CoRuS4 (P21/c) was studied in DFT (r2SCAN), where its largest local moment equals 1.15 Bohr magnetons, its spontaneous magnetization equals 0.13 T, its absolute spin polarisation at the Fermi level equals 100 % and its energy change from FM to the most stable non-FM ordering equals 26 meV per magnetic atom.

YNbSi (P4/nmm) was studied in DFT-PBEsol (remark: the magnetic order is undecided), where its largest local moment equals 0.16 Bohr magnetons, its spontaneous magnetization equals 0.10 T, its absolute spin polarisation at the Fermi level equals 4 % and its energy change from FM to the most stable non-FM ordering equals 2 meV per magnetic atom.

V$_{3}$Mn$_{4}$Al (Im-3m) was studied in r2SCAN+rVV10, where its largest local moment equals 2.89 Bohr magnetons, its spontaneous magnetization equals 0.44 T and its absolute spin polarisation at the Fermi level equals 89 %.

Ga$_{2}$VO$_{4}$ (P4$_{1}$22) was studied in r2SCAN+U, where its largest local moment equals 2.16 Bohr magnetons, its spontaneous magnetization equals 0.00 T and its energy change from FM to the most stable non-FM ordering equals -176 meV per magnetic atom.

Li$_{4}$Co$_{3}$Sn$_{3}$Sb$_{2}$O$_{16}$ (Cm) was studied in r2SCAN+U+rVV10, where its largest local moment equals 2.57 Bohr magnetons, its spontaneous magnetization equals 0.00 T and its energy change from FM to the most stable non-FM ordering equals -4 meV per magnetic atom.

Within DFT (r2SCAN), SrCa$_{2}$Mg (Cmcm) is found to have a largest local moment of 0.12 Bohr magnetons, a spontaneous magnetization of 0.01 T and an absolute spin polarisation at the Fermi level of 10 %.

Within r2SCAN+rVV10, CeSiBO$_{5}$ (P3$_{1}$) (remark: the magnetic order is undecided) is found to have a largest local moment of 0.95 Bohr magnetons, a spontaneous magnetization of 0.13 T and an energy change from FM to the most stable non-FM ordering of 0.0 meV per magnetic atom.

Within r2SCAN+U, BiScCr$_{2}$O$_{8}$ (F222) is found to have a largest local moment of 0.84 Bohr magnetons, a spontaneous magnetization of 0.15 T and an energy change from FM to the most stable non-FM ordering of 7 meV per magnetic atom.

Within DFT (r2SCAN), CuMg$_{4}$O$_{5}$ (I4/mmm) (remark: the magnetic order is undecided) is found to have a largest local moment of 0.65 Bohr magnetons, a spontaneous magnetization of 0.13 T, an absolute spin polarisation at the Fermi level of 100 % and an energy change from FM to the most stable non-FM ordering of 0.0 meV per magnetic atom.

ZnAlCrO$_{4}$ (P4$_{1}$22) was studied in r2SCAN+U, where its largest local moment equals 2.44 Bohr magnetons, its spontaneous magnetization equals 0.00 T and its energy change from FM to the most stable non-FM ordering equals -16 meV per magnetic atom.

Within DFT (r2SCAN), Cu$_{2}$Fe$_{3}$S$_{10}$ (P1) (remark: the magnetic order is undecided) is found to have a largest local moment of 0.35 Bohr magnetons, a spontaneous magnetization of 0.05 T, an absolute spin polarisation at the Fermi level of 33 % and an energy change from FM to the most stable non-FM ordering of 0.0 meV per magnetic atom.

Within DFT (r2SCAN), Mn$_{3}$FeS$_{6}$ (R-3) is found to have a largest local moment of 3.88 Bohr magnetons, a spontaneous magnetization of 0.46 T, an absolute spin polarisation at the Fermi level of 100 % and an energy change from FM to the most stable non-FM ordering of -157 meV per magnetic atom.